{"compound": "LiNbSe3", "space_group": "Cc", "method": "r2SCAN shifted to the HSE06 gap", "calculated absorption onset relative to the band gap [eV]": 0.11, "coefficient of direct absorption for 589 nm light [per μm]": 23}
{"compound": "K3BiF7", "space_group": "Cm", "method": "r2SCAN shifted to the HSE06 gap", "calculated absorption onset relative to the band gap [eV]": 0.08, "lowest photon energy with direct absorption coefficient α_dir ≥ 10 μm⁻¹ [eV]": 1.51, "coefficient of direct absorption for 589 nm light [per μm]": 0.00, "ideal solar cell efficiency for a 0.5 μm thick absorber with direct absorption only [%]": 5.5}
{"compound": "C15H10Cl2O", "space_group": "P-1", "method": "r2SCAN+rVV10 shifted to the HSE06 gap", "calculated absorption onset relative to the band gap [eV]": 0.09}
{"compound": "K2CdBiH", "space_group": "P21/m", "method": "r2SCAN+rVV10 shifted to the HSE06 gap", "calculated absorption onset relative to the band gap [eV]": 0.17, "coefficient of direct absorption for 589 nm light [per μm]": 16}
{"compound": "Sm5Ir2O12", "space_group": "C2/m", "method": "r2SCAN shifted to the HSE06 gap", "remark": "4f levels left out", "calculated absorption onset relative to the band gap [eV]": 0.02, "lowest photon energy with direct absorption coefficient α_dir ≥ 10 μm⁻¹ [eV]": 1.06, "coefficient of direct absorption for 589 nm light [per μm]": 9.9, "ideal solar cell efficiency for a 0.5 μm thick absorber with direct absorption only [%]": 25.1}
{"compound": "Li2Cu2PaTe4", "space_group": "C2/m", "method": "r2SCAN+rVV10 shifted to the HSE06 gap", "calculated absorption onset relative to the band gap [eV]": 0.10, "lowest photon energy with direct absorption coefficient α_dir ≥ 10 μm⁻¹ [eV]": 1.80, "ideal solar cell efficiency for a 0.5 μm thick absorber with direct absorption only [%]": 8.2}
{"compound": "K2Cr2UTe6", "space_group": "C2/m", "method": "r2SCAN+rVV10 shifted to the HSE06 gap", "calculated absorption onset relative to the band gap [eV]": 0.54, "lowest photon energy with direct absorption coefficient α_dir ≥ 10 μm⁻¹ [eV]": 2.28, "coefficient of direct absorption for 589 nm light [per μm]": 9.2, "ideal solar cell efficiency for a 0.5 μm thick absorber with direct absorption only [%]": 15.3}
{"compound": "C12N2F10", "space_group": "C2/c", "method": "r2SCAN+rVV10 shifted to the HSE06 gap", "calculated absorption onset relative to the band gap [eV]": 0.15}